Simulation summary

1. YZnAsO (R-3m, rhombohedral): DFT-r2SCAN epitaxial strain on silicon (111) at the optimal symmetry-conserving lattice match 2.6 %, minimum matching area on Si(111) within 2% lattice mismatch 167 Å², misfit strain for the best simple symmetry-preserving match to Si(111) 2.6 %, misfit strain for the best simple lattice match to Si(111) 2.6 %
2. Y4Zn2As2O5 (R-3m): DFT-r2SCAN epitaxial strain on silicon (111) at the optimal symmetry-conserving lattice match 0.0 %, minimum matching area on Si(111) within 2% lattice mismatch 13 Å², misfit strain for the best simple symmetry-preserving match to Si(111) 0.0 %, misfit strain for the best simple lattice match to Si(111) 0.0 %
3. Sr3MoON3F (R3m, rhombohedral): DFT-r2SCAN epitaxial strain on silicon (111) at the optimal symmetry-conserving lattice match 0.5 %, minimum matching area on Si(111) within 2% lattice mismatch 51 Å², misfit strain for the best simple symmetry-preserving match to Si(111) 0.5 %, misfit strain for the best simple lattice match to Si(111) 0.5 %
4. YZnPO (R-3m, rhombohedral): DFT-r2SCAN epitaxial strain on silicon (111) at the optimal symmetry-conserving lattice match 0.0 %, minimum matching area on Si(111) within 2% lattice mismatch 13 Å², misfit strain for the best simple symmetry-preserving match to Si(111) 0.0 %, misfit strain for the best simple lattice match to Si(111) 0.0 %